Crystal & Symmetry & Functional & Bulk modulus B [GPa] \\
\hline
Rh$_{8}$Co & #139 & r²SCAN & 267 \\